Simulation summary

Compound & Space group & Theory & Cohesive energy [eV/atom] & experiment \\
\hline
BP & P63/mmc & AFQMC & 4.800 & BP (F-43m): cohesive energy 5.04 eV per atom (heats of formation) \\
SeS3 & P1 & AFQMC & 2.827 & - \\
zinc-blende CdTe & F-43m & AFQMC & 2.291 & cohesive energy 2.08 eV per atom (β, 298 K) \\
GaAl2As2P & Cm & AFQMC & 3.867 & - \\